When an O atom (bonded to 2 In and 1 Ga; 3.12 Å from the defect) at interstitial H (charge -1; as H on metal; nearest metals Ga at 1.7 Å, In at 1.8 Å, Zn at 3.0 Å, In at 3.0 Å and Zn at 3.1 Å) in amorphous In-Ga-Zn-O (In:Ga:Zn = 2:1:2) is calculated with r2SCAN (remark: such values missed their lab check; a learned potential made the glass; usually not the lowest form at this charge; includes a lasting rearrangement of the glass), the nuclear quadrupole coupling constant C_Q of ¹⁷O is 5.23 MHz and the η (EFG) is 0.54.
We ran RPBE on rescaled r2SCAN geometries on a free-standing (100) slab, 0.72 nm thick, of triniobium aluminide (Nb3Al) (space group Pm-3n) (5 atomic layers, both faces Al/Nb-terminated, 300 K, current along the more conductive in-plane <100> axis) (remark: not checked against measurements; functionals differ widely on its moments) and found that its ballistic conductance per unit width is 5.95 G₀/nm, its Sharvin conductance per unit cross section GSh/A is 0.639 ×10¹⁵ S/m², its ratio of ballistic conductance per cross-sectional area to that of the bulk is 0.666 and its CRTA conductivity divided by the bulk value at identical τ is 0.766.
We ran r2SCAN with semicore states on an O atom (bonded to 2 In and 2 Zn at 2.08 to 2.12 Å) in amorphous In-Zn oxide (In:Zn = 1:1) (defect-free, quenched sample 5) (remark: such values missed their lab check; a learned potential made the glass) and found that its nuclear quadrupole coupling constant C_Q of ¹⁷O is 2.49 MHz.
We ran RPBE on rescaled rev-vdW-DF2 geometries on Rh substituting for one Ir atom at a depth of 4.4 Å in Al/Ir-terminated IrAl(110) (remark: the same calculation in rev-vdW-DF2 missed its lab check on pure metals) and found that its substitution energy of Rh for Ir relative to bulk Rh and bulk Ir is -0.25 eV.
When polar orthorhombic (Pca21) HfO2 with Ba on 3.12% of the cation sites and Mo on 3.12% of the cation sites (stress-free, one quasi-random Hf30BaMoO64 cell) is calculated with LDA (remark: not checked against measurements), the cell length a is 5.201 Å, the cell parameter b is 5.003 Å and the c lattice parameter is 5.024 Å.
When P on Ta's site in amorphous Ta50N32O18 (mean over sites) is calculated with PBEsol on r2SCAN geometries (remark: not checked against measurements; a learned potential made the glass; some hops differ from the host atom's; sites were chosen for an easy hop of the host's atom), the Eb(solute–V_Ta), neighbouring pair, positive for attraction is -0.13 eV.
When threefold-coordinated Si atom bonded to two Si and one O, close to the HfO2/Si(001) interface (0.4 Å into the Si from interface 1, the upper (001) face of Si against HfO2, total charge 0, reaction: Si-H + H2O → Si-OH + H2) is calculated with HSE06 + transition-state theory with a kT/h prefactor (remark: one path at one site in one model; not checked against measurements), the log10 of the reverse-reaction rate per second with zero-point vibrational energy correction, 125 °C is -13.4 and the log10 of the reverse-reaction rate per second with zero-point vibrational energy correction, 400 °C is -2.4.
We ran RPBE on r2SCAN+rVV10 geometries on (0001)-oriented wurtzite Al0.67Sc0.33N between shorted (110)-oriented molybdenum electrodes (8 cation planes thick, ordered alloy with zigzag chains of the rarer cation, bcc Mo strained to fit the film, abrupt single-domain model, with 1/3 H added for each outermost cation at its top interface, polarized toward the top interface) (remark: not checked against measurements; includes any change in the interface's reconstruction) and found that its uncorrected E_add(H) relative to the stoichiometric interface and H2 at 0 K is -0.33 eV per H added.
We ran HSE06 on a nearest-neighbor N_{i}–Ga_{Al} pair in wurtzite aluminum nitride (charge +2, spin 1/2, about C1 symmetry, nucleus: Al with 5 N at 1.85 to 2.27 Å, 1.94 Å from the atom with the most spin) (remark: the isotropic part lacks core polarization) and found that its smallest-magnitude principal value of the ²⁷Al hyperfine tensor is 0.21 MHz, its intermediate-magnitude principal value of the ²⁷Al hyperfine tensor is 0.46 MHz and its largest-magnitude principal value of the ²⁷Al hyperfine tensor is 10.7 MHz.
We ran LDA on antipolar orthorhombic (Pbca) HfO2 with Ce on 12.5% of the cation sites (clamped to the polar phase's (001) plane at +2% biaxial strain, in its own lowest orientation, one quasi-random Hf28Ce4O64 cell) (remark: not checked against measurements) and found that its short lattice constant of the pseudocubic cell is 4.930 Å, its intermediate pseudocubic lattice parameter is 5.133 Å and its largest of the three pseudocubic cell lengths is 5.322 Å.
We ran ωB97M-V//r2SCAN+rVV10 on the ligand transfer F* + BBr3 → Br* + BFBr2, which hands Br to a top Hf atom (originally bonded to 5 F and 1 O) on amorphous HfO2 (6.7 F nm⁻²) (1.19 nm² cell) (remark: r2SCAN+rVV10 missed its lab check on barriers; no saddle was found; one patch of a glass that a learned potential made; the surface is metastable, as it has a lower form) and found that its activation barrier relative to the adsorbed state is 0.99 eV.
When the gas-phase dissociative electron attachment e⁻ + TeMePh → TeMe + Ph⁻ is calculated with B2GP-PLYP-D3(BJ)//ωB97X-D3(BJ) (remark: not checked against measurements), the thermodynamic energy threshold E_thr at 0 K is 1.67 eV.
When the reaction NH3(g) → NH2* + H* (dissociative adsorption; NH2 goes to the Ge atom and H to the Sn atom) at the two atoms of one dimer (bare Ge and bare Sn) on otherwise H-covered Ge(001)-2×1 (2.56 nm² cell) is calculated with HSE06-D3(BJ)//r2SCAN+rVV10 (remark: not checked against measurements), the adsorption energy of the reactant before it reacts (negative values mean binding) is -1.13 eV and the reaction energy with the separated reactants as the zero of energy, to the product is -0.70 eV.
When an O atom (neighbours Zn at 1.96 Å (which has 4 O), Zn at 1.98 Å (4 O), Zn at 2.01 Å (4 O), In at 2.20 Å (6 O); 2.57 Å from the defect) at an O vacancy (charge 0; the missing O was bonded to 1 Ga and 3 Zn; nearest metals Ga at 1.4 Å, Zn at 1.7 Å, Zn at 2.0 Å, Zn at 2.2 Å and In at 2.9 Å) in amorphous In-Ga-Zn oxide (In:Ga:Zn = 1:1:2) (1 eV broadening, energy scale calibrated to ZnO's measured peak) is calculated with LAK with a full core hole on r2SCAN geometries (remark: not checked against measurements; a learned potential made the glass), the X-ray absorption cross-section σ at O K-edge peak 1 of 4 is 1.28 Mb, the O K-edge XANES peak height (absolute cross section, 2nd of 4 peaks) is 0.56 Mb, the O K-edge XAS peak height (absolute cross section, 3rd of 4 peaks) is 0.60 Mb and the absolute height of the 4th of 4 oxygen K-edge XAS peaks is 0.67 Mb.
We ran PBE0-D3(BJ)//ωB97X-D3(BJ) on the gas-phase dissociative electron attachment e⁻ + Y(NMe2)3 → Y(NMe2)2⁻ + NMe2 (remark: not checked against measurements) and found that its thermodynamic energy threshold E_thr at 0 K is 2.72 eV.
When a nearest-neighbor Y_{Zr}–Cl_{O} pair in m-zirconium oxide (charge -1, spin 1/2, on the O site with 3 Zr at a mean 2.09 Å, about C1 symmetry, nucleus: Zr with 7 O at 2.00 to 2.34 Å, 3.29 Å from the atom with the most spin) is calculated with HSE06 (remark: hardly checked against measurements for such a metal; much of the isotropic part may be the PAW potential's error; the isotropic part is numerically unsure by about 3 MHz; the orbital term is left out, and may be large; the isotropic part lacks core polarization), the ⁹¹Zr isotropic hyperfine coupling constant is 4.33 MHz.
When the recoil ejection of Mo from the surface of initially clean Mo(110) with 3.6 N atoms added per nm² (kick along the outward normal to the Mo atom, which has 10 Mo-Mo and 1 Mo-N bonds to the surface and lies 1.08 Å below the highest atom, 0.84 nm² cell at 0 K, one trajectory after a recoil of 11.49 eV) is calculated with r2SCAN molecular dynamics, the Mo restoring force (t = 10.65 fs) is 3.76 eV/Å, the Mo restoring force (t = 22.99 fs) is 2.28 eV/Å, the Mo restoring force (t = 36.33 fs) is 2.32 eV/Å, the Mo restoring force (t = 48.32 fs) is 2.67 eV/Å, the Mo restoring force (t = 64.24 fs) is 2.72 eV/Å and the Mo restoring force (t = 81.08 fs) is 2.91 eV/Å.
When a 5-atom Sn cluster on bare C54-TiSi2(001) (lowest form found, unreacted with the surface) is calculated with RPBE (remark: the same calculation in r2SCAN+rVV10 missed its lab check; rests on an intact structure that is metastable against reacting with the surface; the thin slab distorts; the surface is metastable, as it has a lower form), the Eb = [n E_adatom/slab − E_cluster/slab − (n − 1) E_slab]/n is -0.08 eV, the detachment energy of one atom to an isolated adatom is 0.00 eV, the binding energy per atom relative to free atoms (positive = bound) is 3.24 eV and the fragmentation energy into adsorbed clusters of 3 and 2 atoms is 0.00 eV.
We ran r2SCAN+rVV10 on one NH3 molecule in a-GeS2 (at one cell's bottleneck, in a ring of 9 Ge and 9 S atoms, centred 2.21 Å from the nearest atom of the undisturbed glass, closest contact N to Ge 2.17 Å, at the transition state) (remark: a learned potential made the glass; a lower path may be missing; the top is approximate, as no saddle converged) and found that its rigid-host harmonic ω_max of the guest is 3510 cm-1, its 2nd highest harmonic frequency of the guest (host atoms fixed) is 3470 cm-1, its 3rd largest harmonic wavenumber of the guest species with the host immobilized is 3340 cm-1, its 4th highest guest harmonic frequency in the frozen-host approximation is 1600 cm-1, its 5th highest guest harmonic frequency in the frozen-host approximation is 1580 cm-1 and its 6th highest guest harmonic frequency in the frozen-host approximation is 1240 cm-1.
We ran r2SCAN on interstitial O in β-Ga2O3 (space group C2/m) (net spin 1 μB at charge +1 and 0 μB at charge 0) (remark: from an extrapolated curve; such barriers missed their lab check, and real ones can be far lower) and found that its activation barrier for capture of an electron at charge +1, Marcus model is 0.19 eV.
We ran LDA on r2SCAN+rVV10 geometries on an isolated TiO2(101) slab of 6 cation layers cleaved from bulk anatase (I41/amd) (2×1 cell, bare, doped with 2 Gd for Ti and 1 O vacancy per 39 Å² cell, dopants in the outermost cation layer) (remark: the same calculation in r2SCAN+rVV10 missed its lab check) and found that its segregation energy referenced to dopants in the middle of the film (negative when segregation is favored) is -0.387 eV per Gd.
We ran r2SCAN+rVV10 on the etch reaction NiF2(s) + 2 H2(g) → NiH2(g) + 2 HF(g) of bulk NiF2 (space group P42/mnm) (remark: another spin state is close in energy) and found that its ΔE_overall per atom removed is 5.49 eV.
When an As dangling bond (backed by one As, one Ga and one In) with added Cl near the interface of Al2O3 on As-terminated In0.5Ga0.5As(001) (1.3 Å into the In0.5Ga0.5As from interface 2, the lower As-terminated (001) face of In0.5Ga0.5As against Al2O3) is calculated with HSE06 (remark: one site in one model; a metastable level; a lower structure may be missing; the passivant also bonds to other atoms; a nearby site is lower; a lower state of another sort isn't counted; the carrier is trapped on other atoms nearby; this method missed its lab check), the (+1/0) charge transition level above the VBM of In0.5Ga0.5As is 0.07 eV.
We ran PW6B95-D3(BJ)//ωB97X-D3(BJ) on the reactant complex of the gas-phase protolysis IrCl3 + (CH3)2NNH2 → Ir(CH3N(CH3)NH)Cl2 + HCl (triplet) (remark: not checked against measurements; strong spin-orbit coupling is left out) and found that its enthalpy at 298 K with respect to the infinitely separated reactants is -171.3 kJ/mol.
When the reaction Ge-O + HBr → Ge-Br + H-O of one molecule with one Ge-O bond in a-GeO2 (at one 1.75 Å bond picked as typical, with the attacked Ge bonded to 4 O, and the leaving O to 2 Ge at an angle of 135° to the bond) is calculated with rev-vdW-DF2 on r2SCAN+rVV10 geometries (remark: the same calculation in r2SCAN+rVV10 missed its lab check on reaction energies; a learned potential made the glass; the attacked bond doesn't fully break), the E(product) − E(empty glass) − E(free molecule) is 0.26 eV.
We ran r2SCAN on an O atom (bonded to 3 Ga; 3.66 Å from the defect) at interstitial H (charge -1; as a hydroxyl; nearest metals Ga at 2.3 Å, Zn at 2.5 Å, Ga at 2.7 Å, Zn at 2.8 Å and Ga at 2.9 Å) in amorphous Ga-Zn mixed oxide with a molar Ga-to-Zn ratio of 2:1 (remark: not checked against measurements; a learned potential made the glass; metals trap two of the electrons; without the cell's charged background, about 0.2 eV higher per unit of positive charge; with the core hole its sign may differ) and found that its initial-state contribution to the O 1s binding energy shift from the average over O atoms in the defect-free film is -0.71 eV and its change in the atom's initial-state O 1s binding energy on introducing the defect is -0.20 eV.
When the gas-phase protolysis NiCl2 + HN(CH3)2 → Ni(N(CH3)2)Cl + HCl is calculated with transition-state theory with Eckart tunneling on PBE0-D3(BJ)//ωB97X-D3(BJ) (remark: the same calculation in ωB97M-V missed its lab check on rates; the pair may be trapped as a complex), the base-10 logarithm of the limiting high-pressure rate constant k∞ in cm³ molecule⁻¹ s⁻¹ at 100 °C is -19.0, the base-10 logarithm of the limiting high-pressure rate constant k∞ in cm³ molecule⁻¹ s⁻¹ at 200 °C is -17.7, the base-10 logarithm of the limiting high-pressure rate constant k∞ in cm³ molecule⁻¹ s⁻¹ at 300 °C is -16.9 and the base-10 logarithm of the limiting high-pressure rate constant k∞ in cm³ molecule⁻¹ s⁻¹ at 400 °C is -16.2.
When CdTe (F-43m) at a substitutional Li doping level of 2.3×10²⁰ cm⁻³ (Cd-site dopant fraction x = 1.56%) (periodic array of neutral dopants, at the undoped r2SCAN+rVV10 lattice, no spin-orbit coupling) is calculated with TASK on r2SCAN geometries (remark: the same calculation in HSE06 missed its lab check), the computed hole-induced band gap change in the pristine host (jellium model, equal carrier density) is 0.008 eV, the optical band gap widening (undoped host, same hole concentration, jellium background) is 0.169 eV, the optical effective mass m*_opt of the dopant-free host with as many holes and a uniform neutralizing background is 0.605 m₀ and the unscreened free-carrier plasma energy of the dopant-free host under p-type jellium doping to the same carrier concentration is 0.718 eV.
When pristine fcc Cu (pulled normal to (-1-15) at 0 K with the lateral lattice held and no shear, in its smallest cell, which allows no slip, tension positive) is calculated with r2SCAN, the normal stress at 18% strain is 21.7 GPa, the normal stress at 21% strain is 23.0 GPa, the normal stress at 24% strain is 23.8 GPa, the normal stress at 27% strain is 24.3 GPa, the normal stress at 30% strain is 24.5 GPa and the normal stress at 33% strain is 24.6 GPa.
We ran rev-vdW-DF2 on the band of the O-H stretch of weakly hydrogen-bonded OH bonded to Si (2 modes per cell) at the reacting site after the step Ta-O-H* + HfCl4 → Ta-O-HfCl3* + HCl (earlier: TaCl5 binds at O-H and loses Cl as HCl, then H2O replaces the grafted group's Cl with OH, releasing HCl (four times)) on α-cristobalite SiO2(101) with 4.9 single silanols per nm² (1.6 nm² cell) (remark: the product may have lower forms) and found that its average bond length for the stretching mode is 0.979 Å.
We ran r2SCAN+rVV10 on the reaction AlMe3 → AlMe2* + Me* (dissociative adsorption) on clean nickel (111) surface (0.83 nm² cell) and found that its zero-point vibrational contribution to the activation energy out of the adsorbed precursor state is -0.01 eV, its zero-point energy correction to the transition-state energy relative to the separated reactants is 0.02 eV, its change in zero-point energy on adsorption, before reaction is 0.03 eV and its zero-point vibrational contribution to the energy of reaction, with the separated reactants as the zero of energy and the product as the final state is -0.01 eV.
When an N atom (in C4H13N2OSn; bonded to 2 C and Sn, and to Ga of the surface) of the adsorbed product of the step O-Sn(NMe2)3* + H2O → O-Sn(NMe2)2(OH)* + HNMe2 (earlier: Sn(NMe2)4 binds at O-H and loses NMe2 as HNMe2) on amorphous InGaZnO4 with 6.9 OH per nm² (coverage 0.86 per nm²) is calculated with HSE06 ΔSCF on r2SCAN+rVV10 geometries (remark: its lab check passed, but had no case like this; one small patch, and a learned potential made the glass; the surface is metastable, as it has a lower form; the product may have lower forms), the N 1s binding energy (referenced to the vacuum level of the adsorbate-free surface, calibrated to one measured line) is 403.40 eV.